DFT results

[HSE06 on r2SCAN geometries] amorphous oxide of In and Ga in the atomic ratio 1:2, Ga atom (bonded to 5 O; 3.50 Å from the defect) at interstitial H (charge -1; as H on metal; nearest metals Ga at 1.7 Å, In at 1.9 Å, In at 2.4 Å, Ga at 2.9 Å and Ga at 3.4 Å) (remark: such values missed their lab check; a learned potential made the glass; usually not the lowest form at this charge): quadrupole coupling C_Q of ⁷¹Ga = 13.5 MHz
[r2SCAN meta-GGA] AuAl2 in #225, unsupported (111) film with a thickness of 1.73 nm, made, 15 atomic planes, Al termination top and bottom, bulk-truncated d12(Al–Au) = 0.87 Å, 300 K, I ∥ [1-21] (remark: not checked against measurements): ballistic conductance per width (Fermi level shifted by -0.2 eV) = 13.9 G₀/nm, ballistic conductance per width (Fermi level shifted by -0.1 eV) = 14.4 G₀/nm, ballistic conductance per width (Fermi level shifted by +0.1 eV) = 14.0 G₀/nm, ballistic conductance per width (Fermi level shifted by +0.2 eV) = 13.0 G₀/nm